First-principles data

Sr2CdC3N6 (space group C2/m) | PBEsol | hole conductivity effective mass (directional harmonic mean): 1.224 m_0 | Hill shear modulus: 16.61 GPa | Hill-averaged Young's modulus: 46.25 GPa | maximum phonon frequency at Γ (simulation cell): 2052 cm-1 | excess enthalpy over a mechanical mixture of R-3m CdCN2 and R-3m SrCN2: 9.690 meV atom⁻¹ | Poisson's ratio (Voigt–Reuss–Hill average): 0.393
Fr2KSbH2F4 (space group I4/mmm) | PBEsol | hole conductivity effective mass (directional harmonic mean): 0.896 m_0
CuAgSi2N2O2 (space group Pm) | PBEsol+D3 | hole conductivity effective mass (directional harmonic mean): 0.658 m_0
MgAgAuGeS4 (space group I-4) | r²SCAN | hole conductivity effective mass (directional harmonic mean): 0.712 m_0 | maximum phonon frequency at Γ (simulation cell): 370.9 cm-1
CaBiTe3 (space group C2/m) | r²SCAN | hole conductivity effective mass (directional harmonic mean): 0.339 m_0
VCdBr4 (space group C2/m) | r2SCAN+rVV10 | hole conductivity effective mass (directional harmonic mean): 2.406 m_0 | maximum atom-resolved spin moment: 2.692 μB
Ba2GeSe4 (space group Ama2) | TASK (remark: doubtful) | hole conductivity effective mass (directional harmonic mean): 0.734 m_0
CsRb2I3 (space group P-3m1) | PBEsol | hole conductivity effective mass (directional harmonic mean): 1.083 m_0 | Hill shear modulus: 4.97 GPa | Hill-averaged Young's modulus: 12.90 GPa | single-crystal elastic constant C11: 17.00 GPa | single-crystal elastic constant C12: 5.87 GPa
BaSrTeBr2 (space group P2/m) | rVV10 | hole conductivity effective mass (directional harmonic mean): 0.752 m_0 | Hill shear modulus: 8.97 GPa | Hill-averaged Young's modulus: 23.37 GPa | maximum phonon frequency at Γ (simulation cell): 144.1 cm-1 | excess enthalpy over a mechanical mixture of R-3m Sr2TeBr2 and R-3m Ba2TeBr2: 3.213 meV atom⁻¹ | Poisson's ratio (Voigt–Reuss–Hill average): 0.303
MgLaNS (space group R3m) | PBEsol (remark: doubtful) | hole conductivity effective mass (directional harmonic mean): 0.941 m_0
LaCdAsO (space group P4/nmm) | r2SCAN+rVV10 | hole conductivity effective mass (directional harmonic mean): 0.350 m_0
InGa2AlSb4 (space group R3m) | r2SCAN+D3(BJ)-ATM (remark: doubtful: the gap is so narrow that the bands may be inverted) | hole conductivity effective mass (directional harmonic mean): 0.070 m_0
Cd5SSeTe3 (space group R3m) | r²SCAN | hole conductivity effective mass (directional harmonic mean): 0.234 m_0
RbBaBi (space group P4/nmm) | r²SCAN (remark: doubtful) | hole conductivity effective mass (directional harmonic mean): 1.098 m_0
Na2GeClBr3 (space group Immm) | PBEsol | hole conductivity effective mass (directional harmonic mean): 0.132 m_0
Mg2PI (space group R3m) | r²SCAN | hole conductivity effective mass (directional harmonic mean): 0.483 m_0
La4SeS3Cl4 (space group Pm) | HISS+SOC | hole conductivity effective mass (directional harmonic mean): 0.742 m_0 | excess enthalpy over a mechanical mixture of Pnma LaSeCl and Pnma LaSCl: 3.721 meV atom⁻¹
WSe3 (tungsten triselenide) (space group Pbcm) | HSE06 | hole conductivity effective mass (directional harmonic mean): 0.863 m_0 | maximum phonon frequency at Γ (simulation cell): 364.3 cm-1
Fe2BiNbO6 (space group R3) | r2SCAN+rVV10 | hole conductivity effective mass (directional harmonic mean): 7.918 m_0 | maximum atom-resolved spin moment: 3.610 μB
CdAu2F8 (space group C2/m) | r2SCAN+rVV10+SOC (remark: doubtful) | hole conductivity effective mass (directional harmonic mean): 3.776 m_0
CaInSiH (space group P3m1) | optB88-vdW | hole conductivity effective mass (directional harmonic mean): 0.775 m_0
InAl2As2Sb (space group P3m1) | r²SCAN | hole conductivity effective mass (directional harmonic mean): 0.184 m_0
IrInS (space group Pmn21) | PBEsol | hole conductivity effective mass (directional harmonic mean): 0.578 m_0 | Hill shear modulus: 71.14 GPa | Hill-averaged Young's modulus: 181.0 GPa | Poisson's ratio (Voigt–Reuss–Hill average): 0.272 | longitudinal sound speed in the polycrystalline material: 4.674 km s⁻¹
Hf3SnS8 (space group P2) | r²SCAN | hole conductivity effective mass (directional harmonic mean): 0.406 m_0 | maximum phonon frequency at Γ (simulation cell): 393.1 cm-1 | excess enthalpy over a mechanical mixture of Pbcn SnS2 and Pbcn HfS2: 5.248 meV atom⁻¹